Calculated properties

Crystal & Symmetry & Method & Remark & net spin moment [μB/atom] \\
\hline
Y4Te2Se & R-3m & r2SCAN & the magnetic order is undecided & 0.01 \\